- AuCo₂Hf in P4/mmm, #123: BEEF-vdW single-crystal elastic constant C12 114.8 GPa, single-crystal elastic constant C13 131.4 GPa, single-crystal elastic constant C33 249.3 GPa, single-crystal elastic constant C44 120.3 GPa, maximum local spin moment 0.622 μB, Voigt-Reuss-Hill Poisson ratio ν_VRH 0.267
- ordered HgTeSe₀.₅S₁.₅ in Cm, #8: r2SCAN+D3(BJ) E_f -0.14 eV atom⁻¹
- Ca₂Pb in Fm3̄m, #225: DFT (PBEsol) (remark: without LO-TO splitting) highest phonon wavenumber at q = 0 (without LO–TO splitting) 169 cm-1
- S₂Se₂SnTi in P3m1, #156: HSE06 hybrid DFT computed lowest direct band-gap energy E_dir 0.833 eV